DFT results

As₃NO₂Si₄ in P1 by TM (remark: doubtful: it includes the strain energy of another functional's geometry) => energy of mixing ΔE_mix (reference states: Si₂N₂O and Si₂As₂O, both in space group Cmc21) 100.7 meV/atom